| Formula | Symmetry | Theory | Donor level depth E$_C$ − E$_D$ (hydrogenic model) [meV] | a$_B$* of a hydrogen-like donor [Å] | Static permittivity ε$_s$ in the screened Coulomb potential of a point charge |
|---|---|---|---|---|---|
| orthorhombic GaMg$_2$N$_4$Sb | #31 | r2SCAN meta-GGA | 35.9 | 22.0 | 9.1 |
| monoclinic Ca$_4$GeN$_4$ | #14 | r2SCAN meta-GGA | 28.4 | 16.7 | 15.0 |
| triclinic Ca$_5$Ge$_3$O$_{11}$ | #2 | r2SCAN meta-GGA | 85.7 | 8.0 | 10.9 |
| monoclinic potassium gallium oxide (K$_2$Ga$_4$O$_7$) | #15 | r2SCAN+rVV10 | 88.4 | 9.0 | 9.8 |